Ni5Ga2Sb (space group I4/mmm), neutral Ga-on-Sb antisite, 32-atom cell by HISS → DOS near EF (about ±0.4 eV) 0.329 states/eV per atom
alpha-copper indium diselenide, copper-site iron, 25% Fe by HSE06 (remark: doubtful: the moment doesn't fit the electron count, so bands are partly filled on this k-mesh) → calculated largest Eg near the Fermi energy 0.459 eV, calculated occupied-unoccupied gap 0.000 eV, cell spin magnetic moment 3.25 μB, maximum site-projected spin moment 3.113 μB; vs experimental value: undoped CuInSe2 (I-42d): band gap 1.04 eV (298 K)
Sr₂As (space group I4/mmm, tetragonal), arsenic-site bismuth, 1 in 10 by vdW-DF-C09 (remark: doubtful: it includes the strain energy of another functional's geometry) → ΔE_sub 0.6 eV
Pd₃Au₂AgSn₆ (space group C2/m, monoclinic) by PBEsol → calculated bandgap energy 0.0 eV
Zr₂NbAg, slab cut parallel to the (110) plane, about 7 Å thick, with Cd for the outermost Ag by WC → DOS near EF (about ±0.2 eV) 1.244 states/eV per atom
LaHCl₂ (space group R3m, rhombohedral), ultrathin sheet, 1 layer by r²SCAN+D3(BJ)-ATM+SOC → energy of cleavage 0.2 J/m2
Mo₂SSe₂Te, selenium-site arsenic (site 2 of 2) in a sheet, 1 in 12 by r²SCAN+D3(BJ)-ATM (remark: doubtful) → workfunction 5.0 eV
(110)-oriented Fe₆CoPt₂Ni surface (space group P4mm, tetragonal), 3.8 Å film by PBEsol → workfunction 5.0 eV
In₄P₃Sb (space group Amm2, orthorhombic), antimony-site arsenic, 1 in 4 by PBEsol → ΔE_sub -0.4 eV
Nb2VMo (space group F-43m) by mBEEF → DOS near EF (about ±0.4 eV) 1.155 states/eV per atom
Y₂Rh₅P₂ (space group P4/mmm, tetragonal) by r2SCAN → unit-cell parameter a 4.077 Å, lattice constant c 8.679 Å
B3PN2 (space group Cmcm) by r²SCAN+rVV10 → average distance d_avg from P to the 3 nearest atoms 1.819 Å
(010)-oriented TiTaMo₄ surface (space group Cmmm, orthorhombic), 19.1 Å film by EAM (force field) → E_surf 2.5 J/m2
LaPt₄Al₃ (space group R3̄m, rhombohedral), aluminum-site zinc (8-fold site), 1 in 21 by r²SCAN+SOC (remark: doubtful: it includes the strain energy of another functional's geometry) → ΔE_sub 1.1 eV
Ca₂RhIn₃ (space group R3̄m, rhombohedral), neutral indium on the rhodium site, 24-atom cell by HSE06 → DOS near EF (about ±0.4 eV) 0.374 states/eV per atom
(112̄0)-oriented Pb₅STe₄ surface (space group R3̄m, rhombohedral), 4.5 Å film by rSCAN → E_vac − E_VBM 4.9 eV
CoSn, (10-10) film, about 10 Å thick by rev-vdW-DF2 → DOS near EF (about ±0.2 eV) 1.095 states/eV per atom
Al2B4N5As (space group R3), neutral N vacancy (site 2 of 3), 48-atom cell, from the pure elements by r2SCAN → energy of formation 5.1 eV
Li₂H₆SO₃ (space group Amm2, orthorhombic) by HSE06+D3 (remark: doubtful: the cell and its end members may not have kept one structure) → mixing energy relative to LiH₃O₂ and LiH₃S₂ in the C2/m structure 16.98 meV per atom
Ba₄SrCa₃Te₈ (space group R3̄m, rhombohedral) by PBEsol → volume per atom 37 Å³ per atom
Rb2ReBr6 (space group Fm-3m), (111) surface, 12.1 Å film by HSE06 (remark: not the ground state) → maximum site-projected spin moment 2.262 μB
Hf₂MnRh (space group P4/mmm, tetragonal), neutral manganese on the rhodium site, 32-atom cell by r2SCAN → DOS near EF (about ±0.4 eV) 0.567 states/eV per atom
Ga₄NP₂As (space group Pm, monoclinic), neutral missing phosphorus atom (site 1 of 2), 32-atom cell, from the pure elements by PBEsol (remark: doubtful: it includes the strain energy of another functional's geometry) → energy of formation 2.4 eV
TaRuRhGa (space group I4̄m2, tetragonal) by PET-OMAD-S (machine-learned potential) → elastic stiffness coefficient c44 107.6 GPa, νH 0.326, longitudinal wave velocity of the polycrystalline aggregate 5.192 km/s, transverse wave speed cT in a polycrystalline solid 2.637 km/s, Debye temperature derived from elastic moduli 361.1 K